DFT results

We ran PET-OMat-S (machine-learned potential) on Mn2AlB2 MAB phase (space group Cmmm) and found that its frequency of the lowest Γ-point optical mode (negative values denote imaginary frequencies) is 215.8 cm^-1.

When the magnesium scandium hafnium nitride MgSc2HfN4 (space group P2/m) is calculated with DFT-PBEsol, the frequency of the lowest Γ-point optical mode (negative values denote imaginary frequencies) is 132.4 cm^-1.

When the silver tin antimonide Ag4SnSb (space group P4/mmm) (+1% equibiaxial strain in (110)) is calculated with DFT-r2SCAN, the frequency of the lowest Γ-point optical mode (negative values denote imaginary frequencies) is 37.03 cm^-1.

We ran PET-OMAD-S (machine-learned potential) on the potassium yttrium bismuth sulfide K2YBiS4 (space group P2/m) (uniaxially strained by +0.75% along [100]) and found that its frequency of the lowest Γ-point optical mode (negative values denote imaginary frequencies) is 59.96 cm^-1.

We ran DFT-r2SCAN on ZrNi2Cd3 intermetallic (space group P6/mmm) and found that its frequency of the lowest Γ-point optical mode (negative values denote imaginary frequencies) is -56.48 cm^-1.

When the strontium cadmium oxide Sr2CdO3 (space group Immm) is calculated with r2SCAN+D3(BJ), the frequency of the lowest Γ-point optical mode (negative values denote imaginary frequencies) is 77.16 cm^-1, the mean electronic dielectric constant ε∞ is 4.125 and the orientationally averaged refractive index in the long-wavelength limit is 2.031.

When Sn2SiS2Se4 (space group P3m1) is calculated with DFT (LDA) (remark: doubtful: differences from other cells or methods may come from unequal k-meshes, smearings or other settings), the frequency of the lowest Γ-point optical mode (negative values denote imaginary frequencies) is 21.71 cm^-1.

We ran DFT-r2SCAN on ordered Mg0.6Zn0.4Te (space group I-4m2) and found that its frequency of the lowest Γ-point optical mode (negative values denote imaginary frequencies) is 35.28 cm^-1.

When Ba2Ca2SiGeTe8 (space group Pm) is calculated with MACE-MPA-0 (machine-learned potential), the frequency of the lowest Γ-point optical mode (negative values denote imaginary frequencies) is -43.21 cm^-1.

We ran MACE-MPA-0 (machine-learned potential) on MoSi2-type Au2Al (space group I4/mmm) (-0.5% biaxial strain in the (001) plane) and found that its frequency of the lowest Γ-point optical mode (negative values denote imaginary frequencies) is 83.36 cm^-1.

We ran DFT-HSE06 on TiGeO4 (space group I-4m2) and found that its frequency of the lowest Γ-point optical mode (negative values denote imaginary frequencies) is 196.0 cm^-1.

We ran DFT-r2SCAN on Ba2Au intermetallic (space group P-3m1) (+1.5% shear deformation between [11-20] and [0001]) and found that its frequency of the lowest Γ-point optical mode (negative values denote imaginary frequencies) is 57.45 cm^-1.

We ran HISS on Ni2TaPO7 (space group Cm) (remark: not the ground state) and found that its frequency of the lowest Γ-point optical mode (negative values denote imaginary frequencies) is 85.79 cm^-1.

When the cadmium oxide CdO (space group R3m) is calculated with DFT-r2SCAN, the frequency of the lowest Γ-point optical mode (negative values denote imaginary frequencies) is 45.07 cm^-1.

We ran DFT-HSE06 on the barium indium oxide Ba3In2O6 (space group I4/mmm) (+4.5% shear deformation between [110] and [001]) and found that its frequency of the lowest Γ-point optical mode (negative values denote imaginary frequencies) is 57.47 cm^-1.

We ran DFT-HSE06 on the barium oxide Ba4O3 (space group P-43m) and found that its frequency of the lowest Γ-point optical mode (negative values denote imaginary frequencies) is 78.81 cm^-1.

When the barium cadmium oxide Ba2CdO3 (space group Immm) is calculated with DFT-r2SCAN, the frequency of the lowest Γ-point optical mode (negative values denote imaginary frequencies) is -137.5 cm^-1, the mean electronic dielectric constant ε∞ is 4.475 and the orientationally averaged refractive index in the long-wavelength limit is 2.115.

We ran DFT-PBEsol on ordered Ga0.4In0.4Al0.2N (space group R-3m) and found that its frequency of the lowest Γ-point optical mode (negative values denote imaginary frequencies) is 82.90 cm^-1, its mean electronic dielectric constant ε∞ is 8.419 and its orientationally averaged refractive index in the long-wavelength limit is 2.902.

We ran SevenNet-0 (machine-learned potential) on BaZnGa2Mg intermetallic (space group I-4m2) and found that its frequency of the lowest Γ-point optical mode (negative values denote imaginary frequencies) is 47.05 cm^-1.

We ran WC on CaZn2In intermetallic (space group Fm-3m) and found that its frequency of the lowest Γ-point optical mode (negative values denote imaginary frequencies) is 113.2 cm^-1.

We ran DFT-PBEsol on the rubidium magnesium phosphide Rb4MgP2 (space group R-3m) and found that its frequency of the lowest Γ-point optical mode (negative values denote imaginary frequencies) is 37.97 cm^-1, its κl,avg (300 K) is 0.760 W/m-K, its phonon thermal conductivity perpendicular to the c-axis at room temperature is 0.819 W/m-K, its lattice thermal conductivity parallel to c (300 K) is 0.642 W/m-K and its lattice thermal conductivity (κxx + κyy + κzz)/3 at room temperature with one isotope per element is 0.761 W/m-K.

When NbWCuAl3 (space group R3m) is calculated with DFT-r2SCAN, the frequency of the lowest Γ-point optical mode (negative values denote imaginary frequencies) is 126.7 cm^-1.

We ran DFT-PBEsol on ordered Cs0.4Li0.6I (space group C2/m) (at 6 GPa) and found that its frequency of the lowest Γ-point optical mode (negative values denote imaginary frequencies) is 39.33 cm^-1, its mean electronic dielectric constant ε∞ is 4.209 and its orientationally averaged refractive index in the long-wavelength limit is 2.051.

We ran DFT-r2SCAN on ordered Ba0.5Sr0.5LaPt4 (space group Immm) (at the lattice parameters of BaSrLa2Au8) and found that its frequency of the lowest Γ-point optical mode (negative values denote imaginary frequencies) is 29.41 cm^-1.

We ran BEEF-vdW on TeAsBr (space group P3m1) (at the lattice parameters of TeAsCl) and found that its frequency of the lowest Γ-point optical mode (negative values denote imaginary frequencies) is 70.88 cm^-1.

When ordered Ba0.5Ca0.5Eu2 (space group P4/mmm) is calculated with DFT-PBEsol, the frequency of the lowest Γ-point optical mode (negative values denote imaginary frequencies) is 30.41 cm^-1.

When CaMgAu2 intermetallic (space group P4/mmm) is calculated with PET-MAD-S 1.6 (machine-learned potential), the frequency of the lowest Γ-point optical mode (negative values denote imaginary frequencies) is 56.13 cm^-1.

When NbFe4Au intermetallic (space group F-43m) is calculated with MACE-MPA-0 (machine-learned potential), the frequency of the lowest Γ-point optical mode (negative values denote imaginary frequencies) is 104.4 cm^-1.

We ran DFT-r2SCAN on WSe3 (space group Im-3) (-3% biaxial strain in the (001) plane) and found that its frequency of the lowest Γ-point optical mode (negative values denote imaginary frequencies) is 80.93 cm^-1.

We ran DFT-HSE06 on the zirconium nickel phosphide ZrNi2P2 (space group I4/mmm) (+1% equibiaxial strain in (100)) and found that its frequency of the lowest Γ-point optical mode (negative values denote imaginary frequencies) is 144.5 cm^-1.

We ran SevenNet-l3i5 (machine-learned potential) on Ta2GaC MAX phase and found that its frequency of the lowest Γ-point optical mode (negative values denote imaginary frequencies) is 48.83 cm^-1.

We ran DFT-r2SCAN on the lithium uranium oxide Li3UO4 (space group I4/mmm) (uniaxially strained by +3% along [100]) (remark: doubtful) and found that its frequency of the lowest Γ-point optical mode (negative values denote imaginary frequencies) is 112.2 cm^-1.